Calculated properties

Formula	Space group	Functional	Enthalpy of formation [eV per atom]
Mo2Tc	P-3m1	r2SCAN meta-GGA	0.06
GeNi2Ta3	Fd-3m, cubic	r2SCAN meta-GGA	-0.28
H-BLaO3	P21/m, monoclinic	r2SCAN meta-GGA	-3.33
CsNb2W6O24(NO2)	R3	r2SCAN+U	-2.16
AlBe2LiS4	I-42m, tetragonal	r2SCAN meta-GGA	-1.29
VSiO3	R-3	r2SCAN+U	-2.65
C3Ti2V	P63/mmc, hexagonal	r2SCAN meta-GGA	-0.81
MgPd2Sn	Fm-3m	r2SCAN meta-GGA	-0.67